Simulation summary

Task: estimate the DD-RSH-CAM result for a Ca substitutional on Ti in tetragonal TiBaO₃ (remark: the perfect host is probably unstable at 0 K; a charge may not be stable).
Answer: E_ZPL (electron capture, initial charge -1) 3.24 eV, reorganization energy for electron capture by the q = -1 defect 1.16 eV, mean phonon energy ħω for electron capture at q = -1 57 meV, Huang–Rhys factor (lower bound) for electron capture in the -1 charge state 20.2, classical nonradiative multiphonon (NMP) barrier for electron capture in charge state -1 0.94 eV and E_em (radiative e⁻ capture, initial charge -1) 2.08 eV

Q: What does r2SCAN meta-GGA give for the B_i-C_i defect pair in Mo (Im3̄m, no. 229) (108-site supercell, 1.58 Å apart, sharing no host neighbours, B beside 4 Mo, C beside 4 Mo)?
A: The relaxation volume change ΔV_rel on pairing is 0.4 Å³, the largest shift in position of any host atom is 0.42 Å, the Bader charge on B is -0.19 e, the minimum B-Mo distance is 2.00 Å, the Bader charge on C is -1.67 e and the minimum C-Mo distance is 1.94 Å.

Q: What does ωB97M-V/SMD//B3LYP-D4 give for the Si(CH₃)(OH)₂-OSi(OH)₃ + H2O reaction (aqueous, NH₃-assisted, Si-O cleavage, low-k OSG cluster model) (3 further explicit waters, etchant at 1 mol/L, associative path) (remark: this method missed its lab check)?
A: The ΔG(separated reactants → reactant complex) at 25 °C is 8.6 kJ/mol, the G_rel of the 1st TS (forming Si–O bond, 25 °C, zero at separated reactants) is 68.9 kJ/mol, the G_rel of the intermediate (adduct, 25 °C, separated reactants as reference) is 60.8 kJ/mol, the free energy of the second transition state (Si–O bond breaking) relative to the isolated reactants at 25 °C is 71.8 kJ/mol and the free energy of the product complex with respect to the isolated reactants at 25 °C is 27.6 kJ/mol.

Q: What does ωB97M-V/SMD//B3LYP-D4 give for Si–H oxidation in SiH(SiH₃)F–H (Si model cluster) by HO₂⁻(aq) (3 further explicit waters, etchant at 1 mol/L, multistep oxidation) (remark: this method missed its lab check; no saddle was found, so a constrained structure stands in for it)?
A: The G_rel of the 1st TS (forming Si–O bond, 25 °C, zero at separated reactants) is 19.8 kJ/mol.